When RhSrO6I [#149] is calculated with DFT (r2SCAN), the direction-averaged hole mass m_h (harmonic mean) is 3.641 m0.